First-principles data

Hg6 S1 Te5 in P3m1
functional: DFT (PBEsol)
softest optical mode frequency at q = 0 (negative if unstable): 13.36 1/cm
power reflection coefficient at 589 nm: 36.80 %
real part of the complex refractive index at 589 nm: 3.708
imaginary part of the refractive index at 589 nm: 1.142
real part of the complex refractive index at 193 nm: 1.380
imaginary part of the refractive index at 193 nm: 1.927

Cd1 Hg2 Mg1 Se4 in I-42m
functional: DFT (PBEsol)
cell volume per atom: 28.1 A^3/atom